At the ωB97X-D3(BJ) level, gaseous BHBr2 (name: dibromoborane) shows an internuclear separation R(B–H) of 1.185 Å, a B–Br distance (center to ligand) of 1.891 Å, an angle subtended at B by two Br atoms of 121 deg and a bond angle ∠(Br–B–H) of 120 deg.
According to ωB97X-D3(BJ), gaseous BH2(NHtBu) (name: (tert-butylamino)borane) has a B–H distance (center to ligand) of 1.198 Å, an internuclear separation R(B–N) of 1.388 Å, an angle subtended at B by two H atoms of 121 deg, a smallest H–B–N bond angle of 117 deg and a maximum H-B-N angle of 122 deg.
According to ωB97X-D3(BJ), gaseous BH(NMe3)⁺ (doublet, cation of: hydrido(trimethylamine)boron) has a B–H distance (center to ligand) of 1.192 Å, an internuclear separation R(B–N) of 1.514 Å and a bond angle ∠(H–B–N) of 121 deg.
At the ωB97X-D3(BJ) level, the gas-phase addition MoO2Cl2 + BH3 → MoH(O)(BH2O)Cl2 shows a separation in the product of the boron and hydrogen atoms whose bond was cleaved of 4.35 Å, a B–H Mayer bond order in the product (broken bond) of 0.00, a d(Mo–H) of the new bond in the product of 1.66 Å, a MBO of the newly formed Mo–H bond in the product of 0.91, a d(B–O) of the new bond in the product of 1.35 Å and a MBO of the newly formed B–O bond in the product of 1.11.
According to ωB97X-D3(BJ), gaseous BH2(SMe)⁺ (doublet, cation of: (methanethiolato)borane) has a B–H distance (center to ligand) of 1.188 Å, an internuclear separation R(B–S) of 1.857 Å, an angle subtended at B by two H atoms of 127 deg and a bond angle ∠(H–B–S) of 116 deg.
According to ωB97X-D3(BJ), gaseous BHBr2⁺ (doublet, cation of: dibromoborane) has an internuclear separation R(B–H) of 1.176 Å, a B–Br distance (center to ligand) of 1.900 Å, an angle subtended at B by two Br atoms of 97 deg and a bond angle ∠(Br–B–H) of 132 deg.
At the ωB97X-D3(BJ) level, gaseous BHFCl (name: chlorofluoroborane) shows an internuclear separation R(B–H) of 1.190 Å, an internuclear separation R(B–F) of 1.318 Å, an internuclear separation R(B–Cl) of 1.746 Å, a bond angle ∠(Cl–B–F) of 119 deg, a bond angle ∠(Cl–B–H) of 121 deg and a bond angle ∠(F–B–H) of 120 deg.
According to ωB97X-D3(BJ), the gas-phase ligand exchange MoH2Cp2 + BCl3 → MoHCp2Cl + BHCl2 has a length of the new boron–hydrogen bond in the second reaction product of 1.19 Å, a Mayer's bond order for the new boron-hydrogen bond in the second-listed product of 0.98 and a Hirshfeld partial charge q(B) in the second product of 0.16 e.
According to ωB97X-D3(BJ), gaseous BH2(NMe2)⁺ (doublet, cation of: (dimethylamino)borane) has a B–H distance (center to ligand) of 1.188 Å, an internuclear separation R(B–N) of 1.484 Å, an angle subtended at B by two H atoms of 127 deg and a bond angle ∠(H–B–N) of 117 deg.
At the ωB97X-D3(BJ) level, gaseous BH2⁻ (triplet, anion of: boron dihydride) (remark: a ground state's spin is unsure) shows a B–H distance (center to ligand) of 1.207 Å and an angle subtended at B by two H atoms of 129 deg.
At the ωB97X-D3(BJ) level, gaseous BH(OH)⁻ (singlet, anion of: hydrido(hydroxo)boron) shows a B–H distance (center to ligand) of 1.253 Å, an internuclear separation R(B–O) of 1.413 Å and a bond angle ∠(H–B–O) of 106 deg.
At the ωB97X-D3(BJ) level, gaseous BH(OMe)2 (name: dimethoxyborane) shows a B–H distance (center to ligand) of 1.200 Å, a B–O distance (center to ligand) of 1.357 Å, a smallest H–B–O bond angle of 118 deg, a maximum H-B-O angle of 122 deg and an angle subtended at B by two O atoms of 120 deg.
At the ωB97X-D3(BJ) level, gaseous BHMe2⁺ (doublet, cation of: dimethylborane) shows a B–H distance (center to ligand) of 1.242 Å, a shortest B–C bond length (central atom to ligand) of 1.500 Å, a maximum centre-to-ligand B–C distance of 1.645 Å, an angle subtended at B by two C atoms of 137 deg, a smallest C–B–H bond angle of 88 deg and a maximum C-B-H angle of 135 deg.
At the PBE0-D3(BJ) level, gaseous BH2(OMe) shows a d_B-H (central atom-ligand bond) of 1.203 Å, a d_B-O (central atom-ligand bond) of 1.339 Å, a partial charge on the central B from IAO population analysis of 0.15 e and a central-atom B charge from Bader charge analysis of 2.05 e.
According to ωB97X-D3(BJ), gaseous BHMe⁻ (singlet, anion of: hydrido(methyl)boron) has a B–H distance (center to ligand) of 1.243 Å, an internuclear separation R(B–C) of 1.611 Å and a bond angle ∠(C–B–H) of 105 deg.
At the ωB97X-D3(BJ) level, the TS of the addition reaction MoOF4(g) + BH3(g) → MoH(BH2O)F4(g) (singlet channel, step 2 out of 2) shows a B-H internuclear distance for the bond broken in going from reactants to products of 2.17 Å, a B-H Mayer bond order (bond broken by the reaction) of 0.04, a Mo–H distance (bond formed in the reaction) of 1.67 Å, a Mo-H Mayer bond order (bond formed by the reaction) of 0.89, a B–O distance (bond formed in the reaction) of 1.39 Å and a B-O Mayer bond order (bond formed by the reaction) of 0.99.
At the ωB97X-D3(BJ) level, gaseous BH(NHMe)2 (name: bis(methylamino)borane) shows a B–H distance (center to ligand) of 1.203 Å, a B–N distance (center to ligand) of 1.415 Å, a bond angle ∠(H–B–N) of 119 deg and an angle subtended at B by two N atoms of 122 deg.
At the ωB97X-D3(BJ) level, gaseous BH(PH3)⁻ (doublet, anion of: hydrido(phosphine)boron) shows a B–H distance (center to ligand) of 1.218 Å, an internuclear separation R(B–P) of 1.835 Å and a bond angle ∠(H–B–P) of 112 deg.
At the ωB97X-D3(BJ) level, gaseous BH(NMe2)⁻ (singlet, anion of: (dimethylamido)hydridoboron) (remark: the ion is at best metastable) shows a B–H distance (center to ligand) of 1.244 Å, an internuclear separation R(B–N) of 1.436 Å and a bond angle ∠(H–B–N) of 106 deg.
At the ωB97X-D3(BJ) level, the addition MoOCl4(g) + BH3(g) → MoH(BH2O)Cl4(g) (remark: a species has a lower, rearranged form) shows a separation in the product of the boron and hydrogen atoms whose bond was cleaved of 4.32 Å, a B–H Mayer bond order in the product (broken bond) of 0.00, a d(Mo–H) of the new bond in the product of 1.62 Å, a MBO of the newly formed Mo–H bond in the product of 0.84, a d(B–O) of the new bond in the product of 1.35 Å and a MBO of the newly formed B–O bond in the product of 1.10.
At the PBE0-D3(BJ) level, gaseous BH2(OiPr) shows a d_B-H (central atom-ligand bond) of 1.196 Å, a d_B-O (central atom-ligand bond) of 1.337 Å, a partial charge on the central B from IAO population analysis of 0.14 e and a central-atom B charge from Bader charge analysis of 2.05 e.
At the PBE0-D3(BJ) level, gaseous BH3(py) (py: pyridine) shows a d_B-H (central atom-ligand bond) of 1.215 Å, a d_B-N (central atom-ligand bond) of 1.596 Å, a partial charge on the central B from IAO population analysis of -0.42 e and a central-atom B charge from Bader charge analysis of 1.84 e.
According to ωB97X-D3(BJ), gaseous BH(NH2)⁺ (singlet, cation of: amidohydridoboron) has a B–H distance (center to ligand) of 1.173 Å, an internuclear separation R(B–N) of 1.315 Å and a bond angle ∠(H–B–N) of 180 deg.
According to ωB97X-D3(BJ), an intermediate species in the formation of MoH(O)(BH2O)I2 from MoO2I2 and BH3 by gas-phase addition (in the singlet state, with the new bonds and those yet to be cleaved) has a B-H internuclear distance for the bond broken in going from reactants to products of 1.41 Å, a B-H Mayer bond order (bond broken by the reaction) of 0.38, a Mo–H distance (bond formed in the reaction) of 1.79 Å, a Mo-H Mayer bond order (bond formed by the reaction) of 0.56, a B–O distance (bond formed in the reaction) of 1.46 Å and a B-O Mayer bond order (bond formed by the reaction) of 0.87.